Calculated properties

At the RPBE level, TiO₂ (Fd-3m, no. 227) shows a polycrystalline shear modulus in the Voigt-Reuss-Hill approximation of 16.83 GPa and a VRH-averaged elastic modulus E of 47.45 GPa. Experiment gives TiO2 (phase not stated) a Young's modulus of 283 GPa (298 K, isotropic average from single-crystal elastic constants). Experiment gives TiO2 (rutile, P42/mnm) a shear modulus of 109.48 GPa (single crystal, 298 K, Hill average from single-crystal constants, Brillouin scattering).
At the PET-OMAD-S (machine-learned potential) level, ordered Ta₀.₅Nb₀.₅P (C2, no. 5) shows a polycrystalline shear modulus in the Voigt-Reuss-Hill approximation of 100.3 GPa, a VRH-averaged elastic modulus E of 255.7 GPa, a VRH Poisson's ratio of 0.275, a longitudinal acoustic velocity (polycrystalline average) of 5.992 km/s, a speed of sound (shear waves, polycrystal) of 3.340 km/s and a Debye characteristic temperature from elastic data of 444.0 K.